Computed values

Co at the Σ5 (210)/[001] symmetric tilt GB in body-centred cubic Nb (one solute atom per 0.98 nm²) was studied in r2SCAN (remark: not checked against measurements; the two sides sheared, so it depends on the coverage), where its segregation energy to the free surface, referenced to a substitutional solute in bulk Nb, without solute migration to another surface site after cleavage (negative favours segregation) equals 0.01 eV.